Computed values

## Co2Zr (space group P63/mmc)
r2SCAN meta-GGA results
nearest-neighbour Co–Co distance: 2.43 angstrom
shortest Zr–Co bond length: 2.87 angstrom

## KMnCrSe3 (space group P21/m)
r2SCAN meta-GGA results
EFG V_zz (K): -0.99 ×10²¹ V/m²
η_Q(K): 0.39
K quadrupolar coupling constant C_Q (absolute value): 1.44 MHz
frequency of the uppermost K NQR line: 0.738 MHz
EFG V_zz (Mn): -2.72 ×10²¹ V/m²
η_Q(Mn): 0.07

## ScGeNbO6 (space group P42nm)
r2SCAN meta-GGA results
Ge quadrupolar coupling constant C_Q (absolute value): 18.9 MHz
frequency of the uppermost Ge NQR line: 3.10 MHz
EFG V_zz (Nb): -4.29 ×10²¹ V/m²
η_Q(Nb): 0.50
Nb quadrupolar coupling constant C_Q (absolute value): 33.2 MHz
frequency of the uppermost Nb NQR line: 5.42 MHz

## Fe16Sr16O43 (space group P-1)
r2SCAN+U results
net magnetization: 0.22 μB per atom

## Na2KP (space group Pmmn)
r2SCAN+rVV10 results
Na quadrupolar coupling constant C_Q (absolute value): 5.49 MHz
frequency of the uppermost Na NQR line: 2.75 MHz
EFG V_zz (P): -1.70 ×10²¹ V/m²
η_Q(P): 0.86

## Np2CeTl2S6 (space group C2/m)
r2SCAN+rVV10 results
valence-band effective DOS at 300 K: 3.9e+20 per cm³
ΔE to next VB (same spin): 0.00 eV
splitting between the highest spin-up and highest spin-down valence states: 1.05 eV

## Fe2Sc2C3 (space group C2/m)
r2SCAN meta-GGA results
enthalpy of formation: -0.29 eV per atom

## Sc2In3 (space group Fdd2)
r2SCAN meta-GGA results
optical reflectivity R at 450 nm: 51 %
optical reflectivity R at 550 nm: 51 %
optical reflectivity R at 633 nm: 53 %
optical reflectivity R at 650 nm: 54 %

## ZrLiRbF6 (space group P-31c)
r2SCAN meta-GGA results
electron DOS mass m_de: 48 m_0
effective density of states at the conduction band edge at 300 K: 8.4e+21 per cm³
energy distance from the lowest conduction band to the next: 0.00 eV
hole effective mass m_h*: 22 m_0
hole density-of-states effective mass: 29 m_0
valence-band effective DOS at 300 K: 4e+21 per cm³

## TaBaCsS4 (space group P21/m)
r2SCAN+rVV10 results
rigidity modulus: 6.0 GPa
Young's modulus E: 15.7 GPa
transverse contraction ratio: 0.30
mass per unit volume: 4.26 g cm⁻³
B: 8.8 GPa
universal anisotropy index A^U: 9.1

## Ga8Yb3 (space group Immm)
r2SCAN meta-GGA results
colour parameter L*: 79
CIE a*: -2
CIE 1976 b* coordinate: 1
CIELAB chroma C*: 2

## Pd2AuSb (space group Fm-3m)
r2SCAN meta-GGA results
interband ε_2 at 3 eV: 10
interband ε_2 at 5 eV: 8.1

## SnSiP (space group Cmcm)
r2SCAN+rVV10 results
calculated E_g (with SOC): 0.00 eV

## C2H4N6O4 (space group P-1)
r2SCAN+rVV10 results
distance to the convex hull: 581 meV atom⁻¹
atomization energy per atom: 4.18 eV per atom
mass per unit volume: 1.84 g cm⁻³

## C21H14ClNO (space group P-1)
r2SCAN+rVV10 shifted to the HSE06 gap results
threshold energy for direct absorption of 1 per micrometer: 3.44 eV
calculated onset energy in excess of the band gap E_g: 0.00 eV
threshold energy for direct absorption of 10 per micrometer: 3.47 eV
absorption coefficient at 589 nm from direct transitions: 0.00 per μm
ideal PCE at 0.5 μm absorber thickness (direct transitions only): 1.5 %

## Cd3Sc2Ge3O12 (space group Ia-3d)
r2SCAN meta-GGA results
EFG V_zz (Cd): -6.20 ×10²¹ V/m²
η_Q(Cd): 0.09
EFG V_zz (Sc): 0.59 ×10²¹ V/m²
η_Q(Sc): 0.00
Sc quadrupolar coupling constant C_Q (absolute value): 3.14 MHz
frequency of the uppermost Sc NQR line: 0.673 MHz

## Co2Ti3NbP6O24 (space group R3)
r2SCAN+U results
Pugh's ductility index (B/G): 2.32
longitudinal acoustic velocity: 7.76 km s⁻¹
transverse sound velocity: 4.06 km s⁻¹
average sound velocity: 4.54 km s⁻¹
Debye temperature: 583 K
lower limit of lattice thermal conductivity: 1.6 W m-1 K-1

## Pt3CoCa2Si4 (space group P-4m2)
r2SCAN meta-GGA results
shortest Co–Si bond length: 2.40 angstrom
shortest Pt–Si bond length: 2.40 angstrom
shortest Ca–Pt bond length: 3.16 angstrom

## NaSH (space group P21/m)
r2SCAN + SOC results
energy separation of the spin-split valence bands: 0.00 meV
k-linear spin-splitting coefficient of the valence band: 0.00 eV Å
CB spin splitting: 0.00 meV
spin-splitting parameter α of the conduction band: 0.00 eV Å

## RhTiHf (space group P4/nmm)
r2SCAN meta-GGA results
C11: 262 GPa
C12: 111 GPa
C13: 127 GPa
C33: 223 GPa
C44: 88.2 GPa
C66: 70.8 GPa

## LaCs3I6 (space group P42/m)
r2SCAN+rVV10 results
bulk modulus B: 13 GPa

## Ni2Si (space group P-62m)
r2SCAN meta-GGA results
Ni-3d N(E_F) per eV per Ni atom: 0.31
Si-3p N(E_F) per eV per Si atom: 0.18

## Cs2H2F (space group C2/m)
r2SCAN + SOC results
energy separation of the spin-split valence bands: 0.00 meV
k-linear spin-splitting coefficient of the valence band: 0.00 eV Å
CB spin splitting: 0.00 meV
spin-splitting parameter α of the conduction band: 0.00 eV Å

## TmTbGeCl2 (space group P3m1)
r2SCAN+rVV10 results
hole eff. mass (ab plane): 0.65 m_0
hole effective mass along the c axis: 17 m_0